First-principles data

Crystal	Case	Functional	Remark	log10 of the upper limit to the high-pressure-limit rate constant (s⁻¹) at 200 °C	log10 of the upper limit to the high-pressure-limit rate constant (s⁻¹) at 300 °C	log10 of the upper limit to the high-pressure-limit rate constant (s⁻¹) at 400 °C
gas-phase reaction GaMe2(OPh) → GaMe2 + OPh	-	a collision-limit estimate on ωB97M(2)//PBE0-D3(BJ)	not checked against measurements	-19.6	-12.8	-8.0
gas-phase reaction Hf(NMe2)3(NEt2) → Hf(NMe2)2(NEt2) + NMe2	-	a collision-limit estimate on ωB97M(2)//PBE0-D3(BJ)	not checked against measurements	-23.9	-16.2	-10.9
gas-phase reaction TeH(NEt2) → TeH + NEt2	-	a collision-limit estimate on r2SCAN-D4//PBE0-D3(BJ)	not checked against measurements; spin-orbit coupling is treated only roughly	2.4	5.1	6.9
gas-phase reaction AlCl2(OPh) → AlCl2 + OPh	-	a collision-limit estimate on ωB97M(2)//PBE0-D3(BJ)	not checked against measurements	-25.6	-17.8	-12.3
gas-phase reaction InHBr2 → InHBr + Br	-	a collision-limit estimate on ωB97M(2)//PBE0-D3(BJ)	not checked against measurements	-20.2	-13.8	-9.2
gas-phase reaction ZnHPh → ZnH + Ph	-	a collision-limit estimate on r2SCAN-D4//PBE0-D3(BJ)	not checked against measurements	-17.3	-11.2	-6.9
gas-phase reaction Ru(CO)5 → Ru(CO)4 + CO	-	a collision-limit estimate on CCSD(T)//PBE0-D3(BJ)	not checked against measurements	4.7	7.1	8.8
gas-phase reaction ReCp(CO)2(PEt3) → ReCp(CO)(PEt3) + CO	-	a collision-limit estimate on r2SCAN-D4//PBE0-D3(BJ)	not checked against measurements	-17.4	-11.2	-6.8
the gas-phase reaction ZnCpMe → ZnCp + Me	-	a collision-limit estimate on r2SCAN-D4//PBE0-D3(BJ)	not checked against measurements	-12.9	-7.4	-3.5
the gas-phase reaction TaCl(NMe2)4 → Ta(NMe2)4 + Cl	-	a collision-limit estimate on ωB97M(2)//PBE0-D3(BJ)	not checked against measurements	-30.1	-21.9	-16.2
gas-phase reaction [CoBr2]2 → 2 CoBr2	-	a collision-limit estimate on ωB97M-V//PBE0-D3(BJ)	not checked against measurements; spin-contaminated; a ground state's spin is unsure	4.0	6.4	8.1
the gas-phase reaction ZnCl(NEtMe) → ZnCl + NEtMe	-	a collision-limit estimate on CCSD(T)//PBE0-D3(BJ)	not checked against measurements	-15.2	-9.3	-5.2
gas-phase reaction Se(OEt)2 → Se(OEt) + OEt	-	a collision-limit estimate on r2SCAN-D4//PBE0-D3(BJ)	not checked against measurements	-4.2	0.1	3.1
the gas-phase reaction ZrCl3(NEtMe) → ZrCl3 + NEtMe	-	a collision-limit estimate on PBE0-D3(BJ)	not checked against measurements	-21.2	-14.2	-9.2
gas-phase reaction SiCl3(OiPr) → SiCl3 + OiPr	-	a collision-limit estimate on ωB97M(2)//PBE0-D3(BJ)	not checked against measurements	-35.9	-26.2	-19.3
the gas-phase reaction ScCl2(NCO) → ScCl2 + NCO	-	a collision-limit estimate on CCSD(T)//PBE0-D3(BJ)	not checked against measurements	-38.3	-28.4	-21.5
gas-phase reaction MgCpF → MgCp + F	-	a collision-limit estimate on PBE0-D3(BJ)	not checked against measurements	-45.8	-34.8	-27.2
the gas-phase reaction TiBr4 → TiBr3 + Br	-	a collision-limit estimate on CCSD(T)//PBE0-D3(BJ)	not checked against measurements	-17.3	-11.2	-7.0
gas-phase reaction YH3 → YH2 + H	-	a collision-limit estimate on PBE0-D3(BJ)	not checked against measurements	-15.3	-9.8	-5.9
gas-phase reaction ReBr4 → ReBr3 + Br	-	a collision-limit estimate on PBE0-D3(BJ)	not checked against measurements; a ground state's spin is unsure	-11.5	-6.5	-3.0
gas-phase reaction Al(iPr-fmd)3 → Al(iPr-fmd)2 + iPr-fmd	iPr-fmd: N,N'-diisopropylformamidinato	a collision-limit estimate on ωB97M(2)//PBE0-D3(BJ)	not checked against measurements	-29.8	-20.6	-14.1
gas-phase reaction Ti(SiMe3)4 → Ti(SiMe3)3 + SiMe3	-	a collision-limit estimate on ωB97M-V//PBE0-D3(BJ)	not checked against measurements	-1.1	2.6	5.2
gas-phase reaction TaPhF4 → TaF4 + Ph	-	a collision-limit estimate on PBE0-D3(BJ)	not checked against measurements	-16.4	-10.1	-5.7
gas-phase reaction Mo(C2H4)(CO)5 → Mo(CO)5 + C2H4	-	a collision-limit estimate on PBE0-D3(BJ)	not checked against measurements	5.2	7.4	9.0
gas-phase reaction [ZnCl(OiPr)]2 → 2 ZnCl(OiPr)	-	a collision-limit estimate on PBE0-D3(BJ)	not checked against measurements	-1.5	2.1	4.6
gas-phase reaction BH3(NCMe) → BH3 + MeCN	NCMe: acetonitrile	a collision-limit estimate on ωB97M(2)//PBE0-D3(BJ)	not checked against measurements	8.1	9.6	10.7
the gas-phase reaction HfCl3(acac) → HfCl2(acac) + Cl	acac: acetylacetonato	a collision-limit estimate on ωB97M(2)//PBE0-D3(BJ)	not checked against measurements	-30.9	-22.6	-16.8
gas-phase reaction Sr(NEtMe)2 → Sr(NEtMe) + NEtMe	-	a collision-limit estimate on r2SCAN-D4//PBE0-D3(BJ)	not checked against measurements	-6.3	-1.7	1.5
the gas-phase reaction BiH2Br → BiH2 + Br	-	a collision-limit estimate on CCSD(T)//PBE0-D3(BJ)	not checked against measurements	-11.1	-6.4	-3.2
gas-phase reaction AlEtCl2 → AlEtCl + Cl	-	a collision-limit estimate on ωB97M-V//PBE0-D3(BJ)	not checked against measurements	-38.1	-28.4	-21.7
gas-phase reaction SnH2(NH3) → SnH2 + NH3	-	a collision-limit estimate on ωB97M(2)//PBE0-D3(BJ)	not checked against measurements	7.3	8.9	10.0
gas-phase reaction GeCl(OH)3 → Ge(OH)3 + Cl	-	a collision-limit estimate on r2SCAN-D4//PBE0-D3(BJ)	not checked against measurements	-26.3	-18.7	-13.4